crystal	system	theory	remark	result
Na_Ta substitutional defect in amorphous Ta50N32O18	site-averaged	r2SCAN	not checked against measurements; a learned potential made the glass; some hops don't start from their lowest state; sites were chosen for an easy hop of the host's atom	vacancy binding energy, Eb, with a neighbouring Ta vacancy (positive if attractive) 0.18 eV
Pt_Ta substitutional defect in amorphous TaN	site-averaged	PBEsol on r²SCAN geometries	not checked against measurements; a learned potential made the glass; some hops differ from the host atom's; some hops don't start from their lowest state; sites were chosen for an easy hop of the host's atom	vacancy binding energy, Eb, with a neighbouring Ta vacancy (positive if attractive) 0.41 eV; vacancy-hop activation energy relative to Ta self-diffusion (migration barrier difference minus binding energy) -1.28 eV
Re_Ta substitutional defect in amorphous Ru50Ta50	site-averaged	PBEsol on r²SCAN geometries	not checked against measurements; a learned potential made the glass; only 1 site gave a value; sites were chosen for an easy hop of the host's atom	vacancy binding energy, Eb, with a neighbouring Ta vacancy (positive if attractive) -0.06 eV
Rh_Ta substitutional defect in amorphous Ta40W35Si25	site-averaged	PBEsol on r²SCAN geometries	not checked against measurements; a learned potential made the glass; only 2 sites gave a value; sites were chosen for an easy hop of the host's atom	vacancy binding energy, Eb, with a neighbouring Ta vacancy (positive if attractive) 0.00 eV; energy barrier for hopping into an adjacent Ta vacancy 0.87 eV; vacancy-hop activation energy relative to Ta self-diffusion (migration barrier difference minus binding energy) 0.00 eV
Al_Ta substitutional defect in amorphous Ta50Si20N30	site-averaged	r2SCAN	not checked against measurements; a learned potential made the glass; sites were chosen for an easy hop of the host's atom	vacancy binding energy, Eb, with a neighbouring Ta vacancy (positive if attractive) 0.07 eV
Mo on Ta's site in amorphous Ta50Si20N30	mean over sites	r2SCAN	not checked against measurements; a learned potential made the glass; sites were chosen for an easy hop of the host's atom	vacancy binding energy, Eb, with a neighbouring Ta vacancy (positive if attractive) -0.16 eV
Cu on Ta's site in amorphous Ni50Ta50	mean over sites	PBEsol on r²SCAN geometries	not checked against measurements; a learned potential made the glass; only 2 sites gave a value; sites were chosen for an easy hop of the host's atom	vacancy binding energy, Eb, with a neighbouring Ta vacancy (positive if attractive) -0.35 eV; energy barrier for hopping into an adjacent Ta vacancy 0.34 eV
W on Ta's site in amorphous Ru50Ta50	mean over sites	RPBE on r²SCAN geometries	not checked against measurements; a learned potential made the glass; only 1 site gave a value; sites were chosen for an easy hop of the host's atom	vacancy binding energy, Eb, with a neighbouring Ta vacancy (positive if attractive) -0.02 eV
Ge_Ta substitutional defect in amorphous TaN	site-averaged	RPBE on r²SCAN geometries	not checked against measurements; a learned potential made the glass; some hops don't start from their lowest state; the glass settled further at some sites; some hops differ from the host atom's; sites were chosen for an easy hop of the host's atom	vacancy binding energy, Eb, with a neighbouring Ta vacancy (positive if attractive) -0.07 eV
Na on Ta's site in amorphous Cu50Ta50	mean over sites	r2SCAN	not checked against measurements; a learned potential made the glass; some hops differ from the host atom's; only 1 site gave a value; sites were chosen for an easy hop of the host's atom	vacancy binding energy, Eb, with a neighbouring Ta vacancy (positive if attractive) 1.31 eV
Zr_Ta substitutional defect in amorphous Ta36Si14N50	site-averaged	r2SCAN	not checked against measurements; a learned potential made the glass; only 1 site gave a value; sites were chosen for an easy hop of the host's atom	vacancy binding energy, Eb, with a neighbouring Ta vacancy (positive if attractive) 0.43 eV; energy barrier for hopping into an adjacent Ta vacancy 0.28 eV; vacancy-hop activation energy relative to Ta self-diffusion (migration barrier difference minus binding energy) -1.16 eV
Sn on Ta's site in amorphous Ru37Ta37N26	mean over sites	PBEsol on r²SCAN geometries	not checked against measurements; a learned potential made the glass; some hops differ from the host atom's; only 1 site gave a value; sites were chosen for an easy hop of the host's atom	vacancy binding energy, Eb, with a neighbouring Ta vacancy (positive if attractive) 0.14 eV; vacancy-hop activation energy relative to Ta self-diffusion (migration barrier difference minus binding energy) -0.88 eV